- aqueous-phase F⁻ plus NH4⁺ step cleaving the Ge-Ge bond of Ge(OH)3-GeH3 (cluster representation of germanium), extra explicit H2O: 3, etchant: 1 mol/L, preassociated, mechanism: associative: r2SCAN-D4/SMD//B3LYP-D4 (remark: this method missed its lab check) Gibbs free energy of association of the separated reactants into the reactant complex at 25 °C 17.1 kJ mol⁻¹, ΔG‡(TS1) vs. separated reactants (Ge–F formation, 25 °C) 26.9 kJ mol⁻¹, free energy of intermediate 1 (adduct) at 25 °C with respect to the separated reactants 23.4 kJ mol⁻¹, ΔG(TS2, Ge–Ge cleavage) vs. separated reactants at 25 °C 121.1 kJ mol⁻¹, G_rel of intermediate 2 after bond scission and attachment of a new group to the center (25 °C, reference: separated reactants) 116.5 kJ mol⁻¹, G(TS3, H transfer) − G(isolated reactants) at 25 °C 114.5 kJ mol⁻¹
- germanium-silicon bond oxidation by an aqueous etchant of H2O2 plus NH3 in the GeH(OH)2-SiH3 cluster used to model SiGe, +3 explicit H2O, [preassociated etchant] = 1 M, stepwise oxidation: LC-ωPBE-D3(BJ)/SMD//B3LYP-D4 (remark: this method missed its lab check) Gibbs free energy of association of the separated reactants into the reactant complex at 25 °C 22.4 kJ mol⁻¹, G_rel of the Si–O bond-forming, H-transfer transition state TS1 (25 °C, zero at separated reactants) 51.5 kJ mol⁻¹, Gibbs free energy of the intermediate (bond intact) relative to the separated reactants at 25 °C 47.3 kJ mol⁻¹, Gibbs energy of the second transition state relative to the separated reactants (Ge-O forms, Ge-Si breaks, O-O breaks and 2 H transfers, 25 °C) 82.0 kJ/mol, relative Gibbs energy of the post-reaction complex (25 °C, separated reactants as zero) -425.9 kJ mol⁻¹